We ran PBEsol on HSE06 geometries on F on C's site next to Mg on Si's site in 4H-SiC [P63mc] (4H polytype, charge 0, spin 1/2, on the hexagonal site of C and the quasi-cubic site of Si, about C1 symmetry, nucleus: Si with 4 C at 1.87 to 1.89 Å, 2.92 Å from the atom with the most spin) (remark: this charge is never the stable one) and found that its net spin on the atom (in its Voronoi cell) is 0.022 electrons.
We ran PBEsol on HSE06 geometries on a tungsten–carbon defect pair (WHf–CO) in HfZrO4 [No. 7] (polar orthorhombic phase, Hf and Zr in alternate (001) planes, charge -1, spin 1/2, on the O site with 1 Hf and 2 Zr at a mean 2.11 Å, about C1 symmetry, nucleus: Zr with 7 O at 2.04 to 2.24 Å, 3.41 Å from the atom with the most spin) and found that its net spin on the atom (in its Voronoi cell) is 0.014 electrons.
We ran r²SCAN on HSE06 geometries on a platinum interstitial defect (Pt_i) in sapphire (Al2O3) (charge -1, spin 1/2, about C1 symmetry, nucleus: Pt with 3 O at 2.15 to 2.24 Å and 4 Al at 2.29 to 2.31 Å, part of the defect and with the most spin) (remark: this charge is never the stable one) and found that its net spin on the atom (in its Voronoi cell) is 0.213 electrons.
When a hydrogen–aluminum defect pair (H_i–Al_Hf) in o-HfO2 [No. 29] (charge +1, spin 1/2, about C1 symmetry, nucleus: Hf with 7 O at 2.04 to 2.23 Å, 2.04 Å from the atom with the most spin) is calculated with DD-PBE0 on HSE06 geometries (remark: a lower, rearranged state exists; the electron may be partly the host's own), the net spin on the atom (in its Voronoi cell) is -0.017 electrons.
We ran HSE on a silicon–calcium defect pair (SiGa–CaGa) in monoclinic Ga2O3 (charge +1, spin 1/2, on the Ga site with 4 O at a mean 1.84 Å and the Ga site with 6 O at a mean 2.00 Å, about C1 symmetry, nucleus: Si with 4 O at 1.62 to 1.66 Å, part of the defect, 4.82 Å from the atom with the most spin) and found that its net spin on the atom (in its Voronoi cell) is 0.000 electrons.
When interstitial Ir in α-quartz SiO2 [P3221] (charge +2, spin 1/2, about C1 symmetry, nucleus: Ir with 5 O at 2.01 to 2.47 Å, part of the defect and with the most spin) is calculated with PBEsol on HSE06 geometries, the net spin on the atom (in its Voronoi cell) is 0.796 electrons.
We ran r²SCAN on HSE06 geometries on Au on Si's site next to interstitial vanadium (V, which isn't a vacancy) in diamond cubic Si [Fd-3m] (charge 0, spin 1, about C3v symmetry, nucleus: Si with 4 Si at 2.35 to 2.36 Å, 8.22 Å from the atom with the most spin, mean of 3 alike) and found that its net spin on the atom (in its Voronoi cell) is -0.017 electrons.
We ran HSE on a vacancy–germanium defect pair (VO–GeY) in C-type Y2O3 (charge -2, spin 1/2, on the Y site with 6 O at a mean 2.28 Å, about C1 symmetry, nucleus: Y with 5 O at 2.23 to 2.29 Å, 3.24 Å from the atom with the most spin) and found that its net spin on the atom (in its Voronoi cell) is 0.034 electrons, its net s spin on the atom (in its PAW sphere) is 0.002 electrons, its net p spin on the atom (in its PAW sphere) is 0.009 electrons, its net d spin on the atom (in its PAW sphere) is 0.014 electrons and its net f spin on the atom (in its PAW sphere) is 0.002 electrons.